Computed values

| compound | symmetry | system | functional | remark | result |
|---|---|---|---|---|---|
| ordered WGe₀.₄Si₁.₆ | I4mm | - | PBEsol | - | electronic DOS in a window of about ±0.4 eV centered on the Fermi energy 0.158 states/eV per atom |
| ZnAl₂Se₄ | I-4 | neutral Zn-on-Al antisite (site 2 of 2), 35-atom cell, chemical potentials of the pure elements | LDA | doubtful: it includes the strain energy of another functional's geometry | energy of formation 1.88 eV |